Computed values

Q: What does ωB97M-V//r²SCAN+rVV10 give for SiCl$_{2}$ adsorbate on non-crystalline SiO$_{2}$ with an areal density of 4.1 OH groups per nm² (molecular adsorption, coverage 0.69 nm⁻²) (remark: the same calculation in r2SCAN+rVV10 missed its lab check; one small patch, and a learned potential made the glass; the surface is metastable, as it has a lower form; at best metastable, as a reacted form is lower in r2SCAN+rVV10)?
A: The adsorption energy (negative if bound) is -0.93 eV.